Computed values

tin ditelluride (SnTe2) (P63/mmc, hexagonal), at the lattice parameters of TiTe2 by r2SCAN+rVV10 -> lowest optical phonon at the zone centre (negative if imaginary) 18.32 cm⁻¹
Al5P2AsSb2 (I-4m2, tetragonal) by GGA-PBEsol -> lowest optical phonon at the zone centre (negative if imaginary) 51.25 cm⁻¹